hydroxylated monoclinic ZrO2(-111), with 4.5 bridging OH per nm², after replacing 0.8 OH per nm² by Br, 1.33 nm² cell | r²SCAN+rVV10 | valence band edge of the top half of the slab, referenced to the vacuum level -6.58 eV | E_LUMO − E_vac for the upper half of the slab -2.53 eV
the gas-phase reaction GaMe2(SH) → GaMe2 + SH | a collision-limit estimate on ωB97M(2)//PBE0-D3(BJ) (remark: not checked against measurements) | log10(k∞,max/s⁻¹) at 200 °C -24.2 | log10(k∞,max/s⁻¹) at 300 °C -16.9 | log10(k∞,max/s⁻¹) at 400 °C -11.9
breakup of the gaseous As(OH)⁺ ion into a singly charged arsenic cation and neutral OH | ωB97M-V//ωB97X-D3(BJ) (remark: not checked against measurements; an atom's spin-orbit lowering may be too small) | ΔE of dissociation at 0 K 4.52 eV
H⁺ release on reaction of aqueous [WO2(C4H4O6)(OH)]⁻ with H2O to form [WO2(C4H3O6)(OH)(H2O)]²⁻, ligand, in any protonation state: L-tartrate | ωB97M-V/SMD//B3LYP-D4 with 12 explicit outer waters (remark: this method missed its lab check; the method's mean absolute error on like measurements is 1.6 log units) | dissociation constant (pKa, 25 °C) 3.1 | ΔG°_rxn(25 °C) 17.9 kJ/mol
wurtzite gallium mononitride (space group P63mc, #186), phosphorus dopant on a nitrogen site adjacent to a vacancy on the nitrogen sublattice (PN–VN), charge 0, spin 1/2, about Cs symmetry, nucleus: Ga with 3 N at 1.94 to 1.99 Å, with the most spin, mean of 2 alike | DD-PBE0 on HSE06 geometries | C_Q(⁶⁹Ga) 27.3 MHz | ∫(ρ↑ − ρ↓) dV over the atom's Voronoi cell 0.164 electrons
SiBrCH3(a) → CH3(a) + SiBr(a) on the Si-terminated (111) surface of TiSi2 with the C54 structure | harmonic transition-state theory on RPBE//rev-vdW-DF2 | decadic logarithm of the forward rate coefficient in s⁻¹ at 200 °C -1.6 | decadic logarithm of the forward rate coefficient in s⁻¹ at 300 °C 1.0 | decadic logarithm of the forward rate coefficient in s⁻¹ at 400 °C 2.8
cubic carbon (C) (space group Fd-3m, #227), 1/2[1-10](110) slip | PBEsol on r²SCAN geometries (remark: not checked against measurements) | γ_us (normal relaxation only) 13345 mJ/m²
fluorinated wurtzite ZnO (10-10) surface with an F coverage of 11.9 nm⁻², ligand transfer F* + BBr3 → Br* + BFBr2, which hands Br to a top Zn atom (originally bonded to 4 F and 1 O), 1.34 nm² supercell | transition-state theory on r²SCAN+rVV10 (remark: this method missed its lab check on barriers; a barrierless path may exist; a higher saddle may lie on the way; much of the barrier may be the way back from a partly reacted state; the barrier may be largely the molecule's release from another site; the surface is metastable, as it has a lower form) | lg(k/s⁻¹) at 150 °C, reactant already adsorbed 6.3 | lg(k/s⁻¹) at 250 °C, reactant already adsorbed 7.8 | lg(k/s⁻¹) at 350 °C, reactant already adsorbed 8.8
the reaction RuO4* → RuO3* + O* on Ru(0001) precovered with 9.8 O per nm², 1.02 nm² cell | harmonic transition-state theory on rev-vdW-DF2 (remark: this method missed its lab check on clean surfaces' barriers; the saddle has no imaginary mode on a rigid slab; the layer rearranges into a higher form than its reference, and a lower one may exist) | decadic logarithm of the forward rate coefficient in s⁻¹ at 200 °C 11.1 | decadic logarithm of the forward rate coefficient in s⁻¹ at 300 °C 11.3 | decadic logarithm of the forward rate coefficient in s⁻¹ at 400 °C 11.5 | log10 of the backward rate constant in site⁻¹ s⁻¹ at 300 °C and unit coverages 2.9 | log10 of the reactive sticking coefficient at 300 °C, neglecting site blocking by the layer 0.0
Si(001)-2x1:H containing one C atom in the subsurface position right below the reaction site, reaction H* + H* → H2(g) (recombinative desorption) at the two atoms of one dimer (Si-H and Si-H), 2.36 nm² supercell | RPBE//r²SCAN+rVV10 (remark: not checked against measurements) | reaction energy with products at infinite separation 1.85 eV | reaction energy with products still adsorbed 1.89 eV | E_des of the gaseous product -0.05 eV
wurtzite-structure Ga0.75Sc0.25N with 12.5% of its cation sites occupied by La, relaxed lattice parameters and positions (zero stress), one Ga30Sc12La6N48 SQS, no configurational averaging | r2SCAN meta-GGA (remark: not checked against measurements) | k_t² 9.5 %
aqueous oxidation of the Si-Si bond of SiH(GeH3)(SiH3)-SiH3 (a cluster model of SiGe) by HO2⁻, 1 M etchant, 3 extra explicit solvent waters, competing path to the lowest found, oxidation in multiple steps | PBE0-D3(BJ)/SMD//B3LYP-D4 (remark: this method missed its lab check) | free energy of activation ΔG_act (25 °C, max. rise from reactants or any prior minimum) 54.5 kJ/mol
AlN (wurtzite), Zn content 8.33% and Ta content 4.17% of cation sites, zero stress, one Al42Zn4Ta2N48 SQS supercell, best unconstrained minimum-energy path found for switching 48 f.u. | r²SCAN+rVV10 (remark: not checked against measurements) | ferroelectric switching energy barrier 86.8 meV per formula unit
non-crystalline InGaZnO4 formed by cooling at 270 kelvin per picosecond, H atom (neighbours In at 1.76 Å (which has 4 O), Zn at 2.10 Å (4 O); nearest O at 2.50 and 2.60 Å) at interstitial H (charge -1; as H on metal; nearest metals In at 1.8 Å, Zn at 2.1 Å, In at 2.8 Å, Ga at 3.1 Å and Zn at 3.3 Å) | LAK on r²SCAN geometries (remark: such values missed their lab check, which had only other elements; a learned potential made the glass; usually not the lowest form at this charge; includes a lasting rearrangement of the glass) | NQCC C_Q for ²H 0.066 MHz | electric-field-gradient (EFG) asymmetry η 0.10
bilayer of α-In2Se3-type Ga2Se3 (fourfold side down) in AbBcA CbBaC stacking, stacking listed bottom to top, anions in uppercase | r²SCAN+rVV10 (remark: not checked against measurements) | energy relative to AbBcA BaAcB stacking 1.78 meV per unit cell | dipole potential step (upper vacuum relative to lower vacuum) -2517.5 mV | electron transfer from the bottom layer to the top layer -1.12 ×10¹² cm⁻²
adsorbate-free In2O3(111) (bixbyite), reaction In(OiPr)* + iPrOH(g) → In(OiPr)2* + H* (on O) at a top In atom (originally bonded to 5 O), 1.78 nm² supercell | r²SCAN+rVV10 (remark: not checked against measurements; a state may be metastable) | ΔE of ligand uptake -1.93 eV
the reaction cyclo[CCHCHCHCH]* → CHCHCHCCH* on Hf/N-terminated HfN(100) | optB88-vdW//rev-vdW-DF2 (remark: the same calculation in rev-vdW-DF2 missed its lab check; the program warned about an electronic state) | reaction barrier measured from the adsorbed reactant 1.87 eV
layered hexagonal (held flat) GaN with Ca on 4.17% of the cation sites and Ta on 2.08% of the cation sites, stress-free, one quasi-random Ga45Ca2TaN48 cell | r²SCAN+rVV10 | average volume per cation 22.60 Å3 | c/a axial ratio 1.403
wurtzite-structure AlN with 4.17% of its cation sites occupied by Cr, σ = 0, Al46Cr2N48 SQS (one configuration), homogeneous P reversal, wurtzite → h-BN-like → inverted wurtzite | r2SCAN meta-GGA (remark: not checked against measurements) | ferroelectric switching energy barrier 200.0 meV per formula unit | energy of the switched state referenced to the as-built state, dopants staying on the same sites 0.0 meV per formula unit | ½ΔP on switching, c-axis component 132.6 μC/cm²
tetragonal CdRh2La2 (space group P4/mbm, #127), at the r2SCAN equilibrium geometry | r2SCAN meta-GGA | ballistic-limit conductance per cross-sectional area, current crossing the (001) plane 0.371 ×10¹⁵ S/m² | ballistic-limit conductance per cross-sectional area, current crossing the (100) plane 0.289 ×10¹⁵ S/m² | ballistic-limit conductance per cross-sectional area, current crossing the (110) plane 0.274 ×10¹⁵ S/m² | ballistic-limit conductance per cross-sectional area, current crossing the (101) plane 0.355 ×10¹⁵ S/m² | ballistic-limit conductance per cross-sectional area, current crossing the (111) plane 0.344 ×10¹⁵ S/m²
gas-phase ion-pair formation e⁻ + InMe(CF3) → InMe⁺ + CF3⁻ + e⁻ | CCSD(T)//ωB97X-D3(BJ) (remark: not checked against measurements) | thermochemical threshold E_th(0 K) 6.80 eV
gaseous GeBr, name: bromogermylidyne radical | ωB97X-D3(BJ) | Hirshfeld charge of the germanium atom 0.18 e | Hirshfeld charge of the bromine atom -0.18 e | Ge Hirshfeld spin population 0.90 | Br Hirshfeld spin population 0.10
tetragonal (P42/nmc) HfO2 with Si on 6.25% of the cation sites, clamped to the polar phase's (001) plane at -3% biaxial strain, in its own lowest orientation, one quasi-random Hf30Si2O64 cell | r2SCAN meta-GGA (remark: the same calculation in r2SCAN+rVV10 missed its lab check; the tetragonal cell is distorted, and is tetragonal only on average) | film energy relative to the polar orthorhombic phase (Pca2_1) film -42.3 meV per formula unit
aqueous cleavage of the Si-O bond of Si(OSiH3)2(CH3)-OSiH3 (a cluster model of a low-k organosilicate) by water (helped by F⁻), with 3 extra explicit water molecules and 1 M etchant, via an associative route | ωB97M-V/SMD//B3LYP-D4 (remark: this method missed its lab check; the change with temperature is unreliable) | free energy of activation ΔG_act (80 °C, max. rise from reactants or any prior minimum) 114.9 kJ/mol | log10(k_Eyring/s⁻¹) per bond at 80 °C with 1 mol/L etchant -4.1